Computed values

isolated neutral Na–La diatomic system, lowest-energy electronic solution found by scalar-relativistic r2SCAN → energy of the next electron configuration found above the lowest at 1.2 Å separation 0.14 eV, energy of the next electron configuration found above the lowest at 1.3 Å separation 0.17 eV, energy of the next electron configuration found above the lowest at 1.4 Å separation 0.02 eV, energy of the next electron configuration found above the lowest at 1.5 Å separation 0.10 eV, energy of the next electron configuration found above the lowest at 1.6 Å separation 0.02 eV, energy of the next electron configuration found above the lowest at 1.8 Å separation 0.07 eV
iPrOH adsorbed on dried amorphous SiO2, with strained, exposed Si and 1.4 free OH per nm², non-dissociative adsorption, θ = 0.69 nm⁻² by HSE06-D3//r2SCAN+rVV10 (remark: the same calculation in r2SCAN+rVV10 missed its lab check; one small patch, and a learned potential made the glass; the surface is metastable, as it has a lower form; at best metastable, as a reacted form is lower in r2SCAN+rVV10) → adsorption energy, negative when adsorption is favourable -1.44 eV
multilayer WS$_{2}$ (N = 4) with an AbA–CaC–AcA–CbC stacking arrangement, stacking listed bottom to top, anions in uppercase by rev-vdW-DF2 with spin-orbit coupling (remark: not checked against measurements) → valence band edge E$_{v}$ at the zone centre relative to the vacuum above the top surface -5.429 eV, fraction of the VBM state localized on layer 1 from the bottom 12 %, fraction of the VBM state localized on layer 2 from the bottom 38 %, fraction of the VBM state localized on layer 3 from the bottom 38 %, fraction of the VBM state localized on layer 4 from the bottom 12 %, vacuum-aligned CBM at fractional position 0.53 along Γ→K (top-side vacuum reference) -4.382 eV
amorphous InGaZnO_x (In/Ga/Zn molar ratio 2/1/2), Ga atom (bonded to 5 O at 1.86 to 2.06 Å), defect-free quenched configuration #3 by r2SCAN with semicore states (remark: such values missed their lab check; a learned potential made the glass) → ⁷¹Ga quadrupolar coupling constant C_Q -14.0 MHz
formation of the InH$_{2}$⁺/I⁻ ion pair in electron collisions with free InH$_{2}$I molecules by ωB97M-V//ωB97X-D3(BJ) (remark: not checked against measurements) → 0 K thermochemical threshold energy 6.73 eV
gaseous SnH3(SiMe3) by PBE0-D3(BJ) → distance from the central Sn to the ligand H atom 1.716 angstrom, distance from the central Sn to the ligand Si atom 2.573 angstrom, IAO charge on the central Sn 0.35 e, net Bader charge on the Sn center 0.98 e
4H-SiC, point defect C$_{\mathrm{i}}$, 4H polytype, charge 0, spin 1, about Cs symmetry, nucleus: Si with 4 C at 1.78 to 1.89 Å, 2.64 Å from the atom with the most spin by PBEsol on HSE06 geometries → integrated spin magnetization in the atom's Voronoi volume 0.059 electrons
a 3-layer stack of MoS2 in AbA BaB AbA stacking, sites lettered from the bottom, anions in capitals by HSE06 on r2SCAN+rVV10 geometries (remark: not checked against measurements) → mean on-site electrostatic potential of layer 2 with respect to that of layer 1 (layers labeled from the bottom) 6.1 mV, mean on-site electrostatic potential of layer 3 with respect to that of layer 2 (layers labeled from the bottom) -6.1 mV
Ti$_{3}$SiC$_{2}$ MAX phase, r2SCAN-relaxed structure by DFT (PBEsol) → ballistic-limit conductance per cross-sectional area, current crossing the (0001) plane 0.450 ×10¹⁵ S/m², ballistic-limit conductance per cross-sectional area, current crossing the (10$\bar{1}$0) plane 0.458 ×10¹⁵ S/m², ballistic-limit conductance per cross-sectional area, current crossing the (11$\bar{2}$0) plane 0.459 ×10¹⁵ S/m², ballistic-limit conductance per cross-sectional area, current crossing the (10$\bar{1}$1) plane 0.467 ×10¹⁵ S/m²
a-GaZnO (Ga:Zn = 5:1), O atom (bonded to 3 Ga; 2.84 Å from the defect) at an O vacancy holding two H (charge 0; as two H on metals; the missing O was bonded to 2 Ga and 2 Zn; nearest metals Zn at 1.8 Å, Ga at 2.0 Å, Ga at 2.1 Å, Zn at 2.3 Å and Ga at 3.3 Å) by DFT (r2SCAN) (remark: such values missed their lab check; a learned potential made the glass) → C_Q(¹⁷O) -5.15 MHz, η$_{Q}$ 0.85
α-In$_{2}$Se$_{3}$-like In$_{2}$S$_{3}$ homobilayer in AbBcA BaCcB registry (bottom layer tetrahedral side down, top layer tetrahedral side up), site order bottom to top, uppercase = anion, E$_{ext}$ = D/ε0 along +z (up), fixed ions by rev-vdW-DF2 (remark: not checked against measurements) → electronic polarizability per area α$_{⊥}$/ε_0 (from the slope of the potential step versus applied field) 15.95 angstrom
Ge(100)-(2×1):H with one H bonded to each Ge of every dimer, band of the umbrella of CH3 bonded to C (mixed with the wag of CH2 bonded to C and N; 3 modes per cell) at the reacting site after the step Ge-H* + Hf(NEtMe)4 → Ge-Hf(NEtMe)3* + HNEtMe, A$_{cell}$ = 1.3 nm² by DFT (PBEsol) (remark: not checked against measurements; the product may have lower forms) → integrated IR absorption intensity per cell, polarised along the surface normal 18 km/mol